| formula | case | method | remark | result |
|---|---|---|---|---|
| H transfer to the surface, SiH2OC(CF3)(CHC(CF3)(O))* → SiHOC(CF3)(CHC(CF3)(O))* + H*, on Ru(0001) | - | RPBE//rev-vdW-DF2 | - | intrinsic activation energy of the surface step, from the adsorbed reactant 0.06 eV |
| reaction Ni(Me-amd)2* → Ni(CH3NC(CH3)NCH2)(Me-amd)* + H* on Ni/Si-terminated NiSi(111) | Me-amd: N,N'-dimethylacetamidinate | RPBE//rev-vdW-DF2 | - | intrinsic activation energy of the surface step, from the adsorbed reactant 1.40 eV; transition-state energy relative to the gas-phase reactant -0.96 eV |
| reaction Ir(acac)3* → Ir(CH3C(O)CC(CH3)O)(acac)2* + H* on Ir(111) precovered with 7.4 Si per nm² | 1.61 nm² cell, acac: acetylacetonate | RPBE//rev-vdW-DF2 | - | intrinsic activation energy of the surface step, from the adsorbed reactant 0.86 eV; transition-state energy relative to the gas-phase reactant 0.74 eV; change in apparent activation energy relative to the clean surface, both measured from the gas phase -1.33 eV |
| *HI → *H + *I on Mo(110), I precoverage 6.2 atoms/nm² | 1.12 nm² cell | RPBE//rev-vdW-DF2 | the reactant is unbound in this method, so this means little | intrinsic activation energy of the surface step, from the adsorbed reactant 0.13 eV |